Computed values

When a Mo atom (in ClMoO2; bonded to 2 O and Cl, and to 2 Cu of the surface) of the adsorbed product of the step MoO2Cl2 → MoO2Cl* + Cl* on clean Cu(110) surface (coverage 0.93 per nm²) is calculated with PBEsol ΔSCF on r2SCAN+rVV10 geometries (remark: its lab check passed, but had no case like this; not fully relaxed in its magnetic state; its calibration, in a metal, may not carry over; the product may have lower forms; less sure for a transition metal in a compound), the Mo 3d5/2 BE (vs. EF, one-point calibration to experiment) is 228.93 eV. We ran RPBE ΔSCF on r2SCAN+rVV10 geometries on a surface Mo atom (bonded to H and 10 Mo, and to Al of the adsorbate; level with the adsorbate-free surface's top heavy atom; one of 3 alike) beside intact adsorbed AlH3(NMe3) on clean Mo(110) surface (coverage 0.89 per nm²) (remark: its lab check passed, but had no case like this; at best metastable, as a reacted form is lower) and found that its Mo 3d5/2 BE (vs. EF, one-point calibration to experiment) is 227.63 eV and its EB(Mo 3d5/2) − EB(substrate Mo 3d5/2) is -0.27 eV.